First-principles data

We ran PBEsol+DMFT on Pt5NiGeSi2 (space group I-4m2) and found that its largest long-lived d-shell local moment in the paramagnetic state is 0.058 μ_B, its max. instantaneous d moment is 0.974 μ_B and its quasiparticle mass enhancement 1/Z is 1.077.

We ran PBEsol+DMFT on cubic PdCr3 (space group #223) and found that its largest long-lived d-shell local moment in the paramagnetic state is 0.632 μ_B, its max. instantaneous d moment is 2.187 μ_B and its quasiparticle mass enhancement 1/Z is 1.651.

We ran PBEsol+DMFT on Co2Pd7 (space group P-31m) and found that its largest long-lived d-shell local moment in the paramagnetic state is 1.910 μ_B and its max. instantaneous d moment is 2.017 μ_B.

We ran PBEsol+DMFT on tetragonal AgNiSc2 (space group #123) and found that its largest long-lived d-shell local moment in the paramagnetic state is 0.069 μ_B, its max. instantaneous d moment is 1.024 μ_B and its quasiparticle mass enhancement 1/Z is 1.082.

When tetragonal Ni3CuBa2P8 (space group #115) is calculated with PBEsol+DMFT, the largest long-lived d-shell local moment in the paramagnetic state is 0.050 μ_B, the max. instantaneous d moment is 0.978 μ_B and the quasiparticle mass enhancement 1/Z is 1.132.

We ran PBEsol+DMFT on hexagonal Ir3Co3Sc2B4 (space group #191) (sheared by +3.38% between the [1-100] and [0001] axes) and found that its largest long-lived d-shell local moment in the paramagnetic state is 0.268 μ_B, its max. instantaneous d moment is 1.427 μ_B and its quasiparticle mass enhancement 1/Z is 1.315.

We ran PBEsol+DMFT on rhombohedral VGaMn3Se8 (space group #160) (+1% (0001) biaxial strain) and found that its largest long-lived d-shell local moment in the paramagnetic state is 2.531 μ_B and its max. instantaneous d moment is 2.931 μ_B.

We ran PBEsol+DMFT on monoclinic TiNaSe2 (space group #15) and found that its largest long-lived d-shell local moment in the paramagnetic state is 0.710 μ_B, its max. instantaneous d moment is 1.577 μ_B and its quasiparticle mass enhancement 1/Z is 1.927.